Computed values

PBE+D3(BJ) predicts that a nanosheet of Sb2S3 (Pnma, #62) (1-layer-thick film) has a mean distance to the nearest neighbour of 2.527 Å, a height between the outermost atoms of 5.143 Å, a lattice constant a of 3.825 Å and a lattice constant b of 10.58 Å.
PBEsol gives a (110) film of CoSi2 (about 10 Å thick, with W for the outermost Co) a mean distance to the nearest neighbour of 2.304 Å, a height between the outermost atoms of 7.899 Å and a distance from a replaced site to the nearest atom of the rest of the film of 2.380 Å.
r2SCAN gives HfSe2(001) surface (P21/c, #14) (t_film = 13.2 Å) a mean distance to the nearest neighbour of 2.593 Å, a distance between the film's outermost nuclei of 12.40 Å and a shortest distance between two atoms of 2.457 Å.
PBEsol predicts that beta-tin-type InSb(100) surface (t_film = 17.4 Å) has a mean distance to the nearest neighbour of 2.969 Å, a distance between the film's outermost nuclei of 14.81 Å and a shortest distance between two atoms of 2.959 Å.
PBE predicts that the (010) surface of TaNbP2 (Cm) (5.0 Å film) has a mean distance to the nearest neighbour of 2.457 Å, a distance between the film's outermost nuclei of 3.392 Å and a shortest distance between two atoms of 2.381 Å.
PBE+D3(BJ) predicts that a nanosheet of Td-WSe2 (2L) has a mean distance to the nearest neighbour of 2.548 Å, a height between the outermost atoms of 10.10 Å and a mean spacing of the layers of 6.322 Å.
PBE+D3(BJ) predicts that a nanosheet of TiSSe (P3m1, #156) (2L) has a mean distance to the nearest neighbour of 2.454 Å, a height between the outermost atoms of 8.858 Å and a mean spacing of the layers of 5.958 Å.
PBEsol predicts that a film with its surfaces parallel to the (001) planes of WGeSi (film thickness ca. 12 Å, Miller indices {101} in the underlying tetragonal lattice, Ta substitution at the outermost Ge positions) has a mean distance to the nearest neighbour of 2.622 Å, a height between the outermost atoms of 11.30 Å and a distance from a replaced site to the nearest atom of the rest of the film of 2.655 Å.